DFT-r2SCAN gives rhombohedral Al8Nb3Y [R3m] an E_f of -0.38 eV per atom.
r2SCAN+D3(BJ)-ATM predicts that tetragonal Ag3Y2 [I4/mmm] has an E_f of -0.31 eV per atom.
BEEF-vdW gives tetragonal MgS2Zn [I41/amd] an E_f of -1.03 eV per atom.
PET-OMAD-S (machine-learned potential) gives trigonal Ag2CsKTe2 [P-3m1] an E_f of -0.61 eV per atom.
PET-OMAD-S (machine-learned potential) predicts that KAgTe [P-6m2] has an E_f of -0.58 eV per atom.
PET-OMAD-S (machine-learned potential) gives orthorhombic Cd2Hg2STe3 [Pmm2] an E_f of -0.27 eV per atom.
PET-MAD-S 1.6 (machine-learned potential) gives tetragonal Ge2SSe [I41/amd] an E_f of -0.15 eV per atom.
DFT-HSE06 gives tetragonal Ba2NSbSr [P4/mmm] an E_f of -0.92 eV per atom.
PET-OMat-S (machine-learned potential) gives monoclinic Al4AsIn2N5 [Cm] an E_f of -0.69 eV per atom.
r2SCAN-L gives tetragonal AlCuRh2 [P4/mmm] (remark: doubtful: it includes the strain energy of another functional's geometry) an E_f of -0.52 eV per atom.
MS-B86bl gives tetragonal Ga3Mg2SiY6 [I4mm] an E_f of -0.44 eV per atom.
DFT-r2SCAN gives Ga5NP3As [Imm2] an E_f of -0.39 eV per atom.